| compound | space group | system | functional | remark | total magnetic moment per atom [μ_B/atom] |
|---|---|---|---|---|---|
| orthorhombic CuGeO3 | Pmma | +1% biaxial strain in the (001) plane | rVV10 | not the ground state | 0.2 |